Calculated properties

1. reaction AlH(N(CH3)2)2* → AlH(N(CH3)2)* + N(CH3)2* on Al-terminated Al3Ta(110): r²SCAN+rVV10//rev-vdW-DF2 (remark: the same calculation in rev-vdW-DF2 missed its lab check) activation energy (Ea) relative to the adsorbed reactant state 1.14 eV, apparent activation barrier, referenced to the gas-phase reactant -2.16 eV